Calculated properties

| Crystal | Space group | System | Theory | Remark | Result |
|---|---|---|---|---|---|
| gas-phase dissociative ionization e⁻ + tBuCOOH → tBu⁺ + HOCO + 2 e⁻ | - | parent molecule: pivalic acid | B2GP-PLYP-D3(BJ)//ωB97X-D3(BJ) | this method's mean absolute error is over its lab check's limit | thermodynamic threshold (T = 0 K) 10.47 eV |
| amorphous SiO2 film surface with an areal OH density of 4.1/nm² | - | MoCl5 adsorbed on a full inhibitor layer of pivalic acid (bound by tBuCOOH + OH* → C5H9O2* + H2O; 2.8 per nm²), less one molecule per cell,, lateral cell area: 1.45 nm² | HSE06-D3(BJ)//r2SCAN+rVV10 | not checked against measurements; one patch of a glass that a learned potential made; the slab has a lower form | molecular E_ads, negative for exothermic adsorption -1.12 eV |
| β-silicon nitride | - | Tc at the Si position, most stable geometry for each charge state | DD-r2SCAN | not checked against measurements | Ω_rel for q = +1 with E_F at the valence-band maximum 6.6 Å^3; relaxation volume in charge state +1 with the Fermi level at the conduction band minimum 8.9 Å^3 |
| free pair of neutral rhodium and cesium atoms | - | lowest-lying state found, classical elastic scattering, repulsive part of the interaction, vs. relative kinetic energy | scalar-relativistic MP2 | not checked against measurements; far from CCSD(T), as second order isn't enough | σ_MT(E = 100 eV) 5.25 Å² |
| layer of adsorbed CH3O on silicon-terminated TaSi2 (10-12) | - | simulation cell of 1.53 nm² in the surface plane | rev-vdW-DF2 | the surface itself rearranges; lies above a mixture of thinner and denser layers in rev-vdW-DF2 | eΦ at an adsorbate coverage of 7.9 per nm² 3.07 eV; Bader net charge per adsorbed species (mean) at 7.9/nm² -0.82 e |
| CuAu-I Ga0.5Al0.5As | - | Cr at the Ga position, ordered alloy | DD-RSH-CAM | may be too deep; this method missed its lab check on levels | 300 K emission peak width (FWHM) for capture of a CBM electron by the 0 charge state 0.23 eV |
| adsorbate-free Ru (0001) facet | - | Cl atom (in ClTi; bonded to Ti) of the adsorbed product of the step TiCl2* → TiCl* + Cl* (earlier: TiCl4 dissociates at its bond to Cl, then the fragment gives Cl to the face), coverage = 0.99/nm2 | r2SCAN on r2SCAN+rVV10 geometries | the product may have lower forms; a charge-transfer final state, so the main line may lie higher | Bader charge of Cl with the core hole (hole charge included) 0.01 e; Bader electrons gained by the adsorbate upon core-hole creation (overestimates the charge transfer) 0.78 |
| CH3I adsorbed at the Si-terminated (011) face of MnP-structured RhSi, with axes b < a < c | - | - | rev-vdW-DF2 | this method missed its lab check on binding energies | Gibbs adsorption energy within the harmonic approximation at 200 °C and 10 Pa 0.42 eV; Gibbs adsorption energy within the harmonic approximation at 300 °C and 10 Pa 0.63 eV; Gibbs adsorption energy within the harmonic approximation at 400 °C and 10 Pa 0.85 eV |
| gaseous Ga(allyl)2⁻ | - | singlet, anion of: bis(allyl)gallium | ωB97X-D3(BJ) | - | zero-point vibrational energy (ZPVE) 3.740 eV |
| the gas-phase dissociative ionization e⁻ + SeCl(SMe) → SeCl⁺ + SMe + 2 e⁻ | - | - | r2SCAN-D4//ωB97X-D3(BJ) | not checked against measurements | thermodynamic threshold (T = 0 K) 11.69 eV |
| C adatom defect on a suspended 1T-SnS2 monolayer | - | - | dielectric-dependent range-separated hybrid r2SCAN | the same atoms are lower as another defect; such values missed their lab check | (0/−) charge transition level above the VBM 3.15 eV; (0/−) charge transition level below the CBM 0.44 eV; defect level ε(0/-1) with respect to the vacuum level -4.88 eV |
| cubic rhodium metal (Rh) | Fm-3m | Mg at a substitutional site | r2SCAN + defect scattering theory | - | Δρ_0/c in the dilute limit 3.06 μΩ cm per at.% |
| a-InGaZnO (In:Ga:Zn = 4:2:3) | - | 96 O atoms, quenched structure 2, no defects | r2SCAN | not checked against measurements; a learned potential made the glass | site-averaged O 1s binding energy shift ΔE_B without final-state effects for the 10 atoms with a first coordination shell of 2 In and 1 Ga, relative to the overall O average -0.15 eV; mean initial-state O 1s BE of the 10 atoms with a first shell of 2 In, 1 Ga and 1 Zn minus that of all O atoms 0.14 eV; site-averaged O 1s binding energy shift ΔE_B without final-state effects for the 5 atoms with a first coordination shell of 2 In and 1 Zn, relative to the overall O average -0.40 eV; site-averaged O 1s binding energy shift ΔE_B without final-state effects for the 13 atoms with a first coordination shell of 2 In and 2 Zn, relative to the overall O average 0.11 eV; average initial-state O 1s binding energy shift of the 4 atoms coordinated by 3 In, relative to the average over all O atoms -0.37 eV; site-averaged O 1s binding energy shift ΔE_B without final-state effects for the 9 atoms with a first coordination shell of 3 In and 1 Zn, relative to the overall O average -0.05 eV |
| diamond(100)(2×1) + 1.0 O/nm², adsorbed on the bare symmetric-dimer surface | - | reaction O(g) → O(surface), lateral cell area of 1.01 nm² | HSE06//r2SCAN+rVV10 | r2SCAN+rVV10 missed its lab check on metals; r2SCAN+rVV10's magnetism here may be an artefact | mean reaction energy between zero coverage and this coverage -5.00 eV |
| Rh_Ni defect 0.7 Å beneath the Si-terminated (111) surface of NiSi2 | - | - | rev-vdW-DF2 | this method missed its lab check on pure metals | substitution energy ΔE_sub (Rh source: solid Rh, Ni sink: bulk ferromagnetic Ni) -0.46 eV; ΔE_seg (this site minus the equivalent site at 3.8 Å depth) 0.11 eV |
| monoclinic ordered Ga0.125Al0.875N | Cm | Ru at the Ga position, ordered alloy | r2SCAN | the spin is unsure | Ru site-projected magnetic moment inside the PAW augmentation sphere, defect charge +2 0.65 μ_B; Ru site-projected magnetic moment inside the PAW augmentation sphere, defect charge 0 0.68 μ_B; Ru site-projected magnetic moment inside the PAW augmentation sphere, defect charge -2 2.12 μ_B |
| reduced-density amorphous InGaZnO4 (ρ = 5.53 g cm⁻³) | - | O atom (bonded to 1 In, 1 Ga and 1 Zn; 3.24 Å from the defect) at an O vacancy (charge 0; the missing O was bonded to 2 In and 2 Zn; nearest metals In at 1.6 Å, In at 1.9 Å, Zn at 2.4 Å, Zn at 3.1 Å and Ga at 3.6 Å) | HSE06 on r2SCAN geometries | such values missed their lab check; a learned potential made the glass; the sign means little, as η is near 1 | ¹⁷O C_Q -4.07 MHz |
| LiF(100) | - | reaction Li* + F* + H(Me2amd)(g) → Li(Me2amd)* + HF(g) (Me2amd = N,N'-dimethylacetamidinate) at a top Li atom (originally bonded to 5 F), 1.18 nm² cell | rev-vdW-DF2//r2SCAN+rVV10 | not checked against measurements | reaction energy ΔE for taking up the ligand 2.12 eV |
| IrF6(g) + 5/2 SiH3Cl(g) → IrSi(s) + 3/2 SiF4(g) + 5/2 H2(g) + 5/2 HCl(g) | - | - | ωB97M-V with measured sublimation enthalpies and rev-vdW-DF2's formation energy of the solid | this method missed its lab check | enthalpy of reaction at 298 K -15.12 eV |
| amorphous In-Zn oxide (In:Zn = 1:5) | - | Zn atom (with a share of the trapped electrons; neighbours O at 2.00, 2.00 and 2.04 Å; nearest metal Zn at 2.56 Å; 1.87 Å from the defect) at an O vacancy (charge 0; the missing O was bonded to 4 Zn; nearest metals Zn at 1.7 Å, Zn at 1.9 Å, Zn at 2.1 Å, Zn at 2.8 Å and Zn at 2.9 Å) | LAK ΔSCF on r2SCAN geometries | not checked against measurements; a learned potential made the glass; it may ionize in a larger cell | Zn 2p binding energy relative to the average for zinc in the defect-free film -0.52 eV |
| surface reaction CH3C(CH)(CH3)NH2_ads → CH3C(C)(CH3)NH2_ads + H_ads on single-crystal Ni(111) | - | - | harmonic transition-state theory on rev-vdW-DF2 | this method missed its lab check on barriers | log10 of the forward rate coefficient in s⁻¹ at 200 °C 10.0; log10 of the forward rate coefficient in s⁻¹ at 300 °C 10.6; log10 of the forward rate coefficient in s⁻¹ at 400 °C 11.0; lg(k_rev/s⁻¹) at 300 °C, site-normalised, unit coverages 7.8 |
| pristine RuAl(110) | - | N atom (in C11H22HfN3; bonded to 2 C and Hf, and to Ru of the surface) of reacted HfCp(NMe2)3 (split into C11H22HfN3 (on Al and Ru) and H (on Ru)), coverage = 1.00/nm2 | r2SCAN+rVV10 | other products may be lower | N–C bond length 1.47 angstrom; N–Hf bond length 2.18 angstrom; N–Ru bond length to the surface 2.21 angstrom; z − z(top heavy atom of the adsorbate-free surface) 2.5 angstrom |
| monoclinic HfO2 | P21/c | interstitial Rh, net spin 0 μB at charge +3 and 1 μB at charge +2 | r2SCAN + one-dimensional multiphonon theory with HSE06 coupling | a lower electronic state was found; the host also self-traps holes; the repulsion is overstated; depends on where the coupling is taken; such values missed their lab check badly, and real capture can be far faster | hole-capture cross section of the +2 charge state at 300 K, direct multiphonon process 4.3e-24 cm² |
| polar orthorhombic (Pca21) ZrO2 with Y on 6.25% of the cation sites and Ta on 6.25% of the cation sites | - | clamped to the polar phase's (001) plane at +2% biaxial strain, in its own lowest orientation, one quasi-random Zr28Y2Ta2O64 cell | r2SCAN+rVV10 | - | cell volume divided by the number of cation sites 34.82 Å^3; mean biaxial stress (tension positive) 6.0 GPa |